Calculated properties

When a (110) slab of ordered Cd0.5Zn0.5S in Pmn21 (6.8 Å film) is calculated with r2SCAN+rVV10+SOC, the calculated minimum direct band gap is 2.332 eV.